Simulation summary

HfSeTe, sheet by HSEsol => calculated bandgap energy 0.39 eV
ordered W$_{0.5}$Mo$_{0.5}$O$_{2}$ in P-3m1 by DFT (LDA) => conduction-band effective mass 0.65 m_0